DFT results

Compound  Space group  Method  Bulk modulus [GPa]
orthorhombic ZrPd₂  Fddd  PBEsol  179